DFT results

compound, case, method, remark, ¹⁷O quadrupolar coupling constant C_Q [MHz]
a-InGaZnO4 model prepared by cooling at 3 K/ps, "O atom (bonded to 1 In, 1 Ga and 1 Zn; 2.69 Å from the defect) at interstitial H (charge -1; as H on metal; nearest metals Ga at 1.6 Å, Zn at 1.8 Å, Zn at 2.5 Å, Ga at 2.6 Å and Zn at 2.7 Å)", LAK on r²SCAN geometries, such values missed their lab check; a learned potential made the glass; usually not the lowest form at this charge, 4.11